Compound & Space group & System & Functional & Remark & Calculated VBM–CBM gap [eV] \\
\hline
PbSrBa$_{2}$TeS$_{3}$ & Pm & - & HSE06 & - & 2.85 \\
Al$_{3}$Rh & P6$_{3}$/mmc & - & PBEsol+DMFT & - & 0.00 \\
Ga$_{2}$BiLaO$_{6}$ & Imm2 & constrained to the LaBiAl$_{2}$O$_{6}$ lattice & RS-DDH+SOC & - & 3.78 \\
AlMn$_{2}$Mo & Fm$\bar{3}$m & - & MS2 & doubtful & 0.00 \\